DFT results

We ran LAK on r2SCAN geometries on an O atom (bonded to 3 In and 1 Zn; 3.47 Å from the defect) at an O vacancy (charge 0; the missing O was bonded to 2 In and 2 Zn; nearest metals In at 1.7 Å, Zn at 1.8 Å, In at 2.4 Å, Ga at 3.0 Å and Zn at 3.5 Å) in amorphous form of InGaZnO4 (remark: such values missed their lab check; a learned potential made the glass; includes a lasting rearrangement of the glass) and found that its ¹⁷O quadrupole coupling constant (C_Q) is 1.49 MHz.